| Formula | System | Method | Remark | Result |
|---|---|---|---|---|
| reaction MoO(acac)2(OH)* → MoO2(acac)2* + H* on Mo(321) | acac: acetylacetonate | harmonic transition-state theory on optB88-vdW//rev-vdW-DF2 | the same calculation in rev-vdW-DF2 missed its lab check on barriers; a lower minimum than the products' lies just after the saddle | 300 °C reverse rate constant per site at unit coverages, log10(k/s⁻¹) 7.5 |
| the reaction SiH3OC(CH3)(CHC(CH3)(O))* → acac* + SiH3* on Co(0001) | acac: acetylacetonate | harmonic transition-state theory on optB88-vdW//rev-vdW-DF2 | the same calculation in rev-vdW-DF2 missed its lab check on barriers; the path may rise further; it probably has a faster way to split; only an estimate, as no saddle converged; further bonds break past the saddle | 300 °C reverse rate constant per site at unit coverages, log10(k/s⁻¹) -0.6; base-10 logarithm of the reactive sticking coefficient at 300 °C 0.0 |
| the reaction SiI(CH3)2* → Si(CH3)2* + I* on Cu(111) | - | harmonic transition-state theory on RPBE//rev-vdW-DF2 | - | 300 °C reverse rate constant per site at unit coverages, log10(k/s⁻¹) 11.0 |
| RuO3(a) → RuO2(a) + O(a) on the Ru(0001) surface with a preadsorbed silicon density of 15.7 atoms/nm² | simulation cell of 1.02 nm² in the surface plane | harmonic transition-state theory on r²SCAN+rVV10//rev-vdW-DF2 | the same calculation in rev-vdW-DF2 missed its lab check on clean surfaces' barriers; the barrier may be far too high, as the path may not begin at the reactant's lowest pose; the layer is metastable; only an estimate, as no saddle converged | 300 °C reverse rate constant per site at unit coverages, log10(k/s⁻¹) -1.0; base-10 logarithm of the reactive sticking coefficient at 300 °C 0.0 |
| CO2* → CO* + O* on Al/Ir-terminated IrAl(110) | - | harmonic transition-state theory on RPBE//rev-vdW-DF2 | - | 300 °C reverse rate constant per site at unit coverages, log10(k/s⁻¹) -1.2; base-10 logarithm of the reactive sticking coefficient at 300 °C -7.5 |
| the reaction NH2* → NH* + H* on Si-terminated tetragonal MoSi2(112) precovered with 9.7 N per nm² | 1.24 nm² cell | harmonic transition-state theory on rev-vdW-DF2 | this method missed its lab check on clean surfaces' barriers; the surface itself rearranges; the layer rearranges into a lower form than its reference; the layer has a lower arrangement that the search missed; the barrier may be too high, as the path starts above the reactants' lowest state; may include a further rebuilding of the surface; the barrier may be too low, as DFT didn't follow the whole path | 300 °C reverse rate constant per site at unit coverages, log10(k/s⁻¹) -7.3 |
| reaction cyclo[C(CCH2)CCHCHCH]* → cyclo[C(C)CCHCHCH]* + CH2* on Ni/Si-terminated NiSi(111) | - | harmonic transition-state theory on RPBE//rev-vdW-DF2 | the surface itself rearranges; the barrier may be too low, as DFT didn't follow the whole path | 300 °C reverse rate constant per site at unit coverages, log10(k/s⁻¹) 4.2 |
| reaction Al(CH3CH(CH2)CH3)2(iPr-amd)* → Al(CH3CH(CH2)CH3)2* + iPr-amd* on Al/Ni-terminated NiAl(110) | iPr-amd: N,N'-diisopropylacetamidinate | harmonic transition-state theory on RPBE//rev-vdW-DF2 | a much lower path may exist; only an estimate, as no saddle converged | 300 °C reverse rate constant per site at unit coverages, log10(k/s⁻¹) -8.1; base-10 logarithm of the reactive sticking coefficient at 300 °C -35.5 |
| reaction CoH(tmeda)Cl* + H* → Co(tmeda)Cl* + H2* on Al/Co-terminated CoAl(110) | tmeda: tetramethylethylenediamine | harmonic transition-state theory on r²SCAN+rVV10//rev-vdW-DF2 | the same calculation in rev-vdW-DF2 missed its lab check on barriers; the energy of spin polarization is rev-vdW-DF2's; may be too high, as its change with spin is borrowed; the slab's lower magnetic state isn't used | 300 °C reverse rate constant per site at unit coverages, log10(k/s⁻¹) 7.1 |
| Si3H8(a) → SiH3SiHSiH3(a) + H(a) on the Si-terminated (111) face of NiSi2 | - | harmonic transition-state theory on RPBE//rev-vdW-DF2 | - | 300 °C reverse rate constant per site at unit coverages, log10(k/s⁻¹) 1.6; base-10 logarithm of the reactive sticking coefficient at 300 °C -11.7 |
| reaction Sc(CH3CH(CH2)CH3)Cp2* → Sc(CH3C(CH2)CH3)Cp2* + H* on Al/Sc-terminated Al3Sc(111) | - | harmonic transition-state theory on r²SCAN+rVV10//rev-vdW-DF2 | the same calculation in rev-vdW-DF2 missed its lab check on barriers | 300 °C reverse rate constant per site at unit coverages, log10(k/s⁻¹) 8.4 |
| SiBr3I(a) → SiBr2I(a) + Br(a) on the Si-terminated (110) face of Mo3Si | - | harmonic transition-state theory on RPBE//rev-vdW-DF2 | DFT didn't follow the whole path | 300 °C reverse rate constant per site at unit coverages, log10(k/s⁻¹) -0.6; base-10 logarithm of the reactive sticking coefficient at 300 °C -8.1 |